Computed values

At the DFT-PBEsol level, BaSr3AsBiO [I4mm] shows an elastic stiffness constant C33 of 60.87 GPa, an elastic stiffness constant C44 of 22.51 GPa, a max. Γ phonon freq. (computed cell) of 292.8 cm-1, an energy of mixing ΔE_mix (reference states: Sr4AsBiO and Ba4AsBiO, both in space group I4mm) of -10.80 meV per atom, a Poisson's ratio (Hill) of 0.234 and a polycrystalline longitudinal sound velocity of 3.720 km s⁻¹.

At the DFT-PBEsol level, CsLiTeCl6 [P312] shows an elastic stiffness constant C33 of 17.98 GPa, an elastic stiffness constant C44 of 6.10 GPa, a Poisson's ratio (Hill) of 0.322, a polycrystalline longitudinal sound velocity of 2.731 km s⁻¹, an aggregate shear-wave velocity VS of 1.401 km s⁻¹ and a ΘD (elastic) of 146.4 K.

At the DFT-PBEsol level, Cu8Ga [I4/mmm] shows an elastic stiffness constant C33 of 197.3 GPa, an elastic stiffness constant C44 of 83.18 GPa, a Poisson's ratio (Hill) of 0.352, a polycrystalline longitudinal sound velocity of 5.025 km s⁻¹, an aggregate shear-wave velocity VS of 2.399 km s⁻¹ and a ΘD (elastic) of 354.6 K.

At the DFT-PBEsol level, Mo2BGa [P63/mmc] shows an elastic stiffness constant C33 of 264.6 GPa, an elastic stiffness constant C44 of 174.3 GPa, a Poisson's ratio (Hill) of 0.284, a polycrystalline longitudinal sound velocity of 6.400 km s⁻¹, an aggregate shear-wave velocity VS of 3.515 km s⁻¹ and a ΘD (elastic) of 492.2 K.

According to BEEF-vdW, MgThI6 [P-31m] has an elastic stiffness constant C33 of 37.05 GPa, an elastic stiffness constant C44 of 2.12 GPa and a Poisson's ratio (Hill) of 0.265.

According to DFT-HSE06, TaNbSiC3 [P3m1] has an elastic stiffness constant C33 of 404.8 GPa, an elastic stiffness constant C44 of 43.86 GPa, a Poisson's ratio (Hill) of 0.329, a polycrystalline longitudinal sound velocity of 6.691 km s⁻¹, an aggregate shear-wave velocity VS of 3.381 km s⁻¹ and a ΘD (elastic) of 482.9 K.

At the rVV10 level, Hf2PtSSe5 [P3m1] shows an elastic stiffness constant C33 of 39.14 GPa, an elastic stiffness constant C44 of 12.16 GPa and a Poisson's ratio (Hill) of 0.244.

According to DFT-PBEsol, ordered In0.8Ga0.2As0.2Sb0.8 [R3m] has an elastic stiffness constant C33 of 87.43 GPa, an elastic stiffness constant C44 of 20.27 GPa, a Poisson's ratio (Hill) of 0.292, a Vickers hardness (empirical model) of 3.364 GPa, a polycrystalline longitudinal sound velocity of 3.666 km s⁻¹ and an aggregate shear-wave velocity VS of 1.987 km s⁻¹.